Simulation summary

RuIr₃ (No. 194) was studied in DFT-r2SCAN, where its mean specific surface energy of the Wulff polyhedron equals 2.76 J/m^2, its surface area fraction of the dominant form on the equilibrium crystal shape equals 40 %, its equilibrium crystal shape (ECS) flatness equals 1.04, its equilibrium crystal shape (ECS) elongation equals 1, its equilibrium crystal shape (ECS) sphericity Ψ equals 0.95 and its formation energy of a 5 nm nanoparticle equals 0.305 eV per atom.
tellurite (tellurium dioxide) was studied in r²SCAN+rVV10, where its mean specific surface energy of the Wulff polyhedron equals 0.42 J/m^2, its surface area fraction of the dominant form on the equilibrium crystal shape equals 44 %, its equilibrium crystal shape (ECS) flatness equals 1.96, its equilibrium crystal shape (ECS) elongation equals 1.64, its equilibrium crystal shape (ECS) sphericity Ψ equals 0.81 and its formation energy of a 5 nm nanoparticle equals -1.055 eV per atom.
Na₂Mg₂Zr₆In₂N₃ (No. 164) was studied in DFT-r2SCAN, where its mean specific surface energy of the Wulff polyhedron equals 0.68 J/m^2, its surface area fraction of the dominant form on the equilibrium crystal shape equals 60 %, its equilibrium crystal shape (ECS) flatness equals 2.83, its equilibrium crystal shape (ECS) elongation equals 1, its equilibrium crystal shape (ECS) sphericity Ψ equals 0.74 and its formation energy of a 5 nm nanoparticle equals -0.760 eV per atom.
Rb₂ZnBe₂Te₄ (No. 72) was studied in r²SCAN+rVV10, where its mean specific surface energy of the Wulff polyhedron equals 0.32 J/m^2, its equilibrium crystal shape (ECS) flatness equals 1.02, its equilibrium crystal shape (ECS) elongation equals 1.11, its equilibrium crystal shape (ECS) sphericity Ψ equals 0.93 and its formation energy of a 5 nm nanoparticle equals -0.681 eV per atom.
As measured, TiO2 (rutile, P42/mnm) has a mean surface energy of 2.2 J/m² (surface enthalpy). ramsdellite titanium dioxide was studied in DFT-r2SCAN, where its mean specific surface energy of the Wulff polyhedron equals 0.74 J/m^2, its surface area fraction of the dominant form on the equilibrium crystal shape equals 29 %, its equilibrium crystal shape (ECS) flatness equals 1.14, its equilibrium crystal shape (ECS) elongation equals 1.46, its equilibrium crystal shape (ECS) sphericity Ψ equals 0.89 and its formation energy of a 5 nm nanoparticle equals -3.198 eV per atom.
ScGe₂ (scandium digermanide) (No. 63) was studied in DFT-r2SCAN, where its mean specific surface energy of the Wulff polyhedron equals 1.03 J/m^2, its surface area fraction of the dominant form on the equilibrium crystal shape equals 47 %, its equilibrium crystal shape (ECS) flatness equals 1.02, its equilibrium crystal shape (ECS) elongation equals 1.1, its equilibrium crystal shape (ECS) sphericity Ψ equals 0.94 and its formation energy of a 5 nm nanoparticle equals -0.424 eV per atom.
Within r²SCAN+rVV10, Na₅TlC₁₂(BH₄)₂ (No. 11) is found to have a mean specific surface energy of the Wulff polyhedron of 0.43 J/m^2, a surface area fraction of the dominant form on the equilibrium crystal shape of 77 %, an equilibrium crystal shape (ECS) flatness of 7.48 and a formation energy of a 5 nm nanoparticle of -0.090 eV per atom.
Within DFT-r2SCAN, Co₄GeSi₇ (No. 227) is found to have a mean specific surface energy of the Wulff polyhedron of 1.49 J/m^2, an equilibrium crystal shape (ECS) flatness of 1, an equilibrium crystal shape (ECS) elongation of 1 and a formation energy of a 5 nm nanoparticle of -0.176 eV per atom.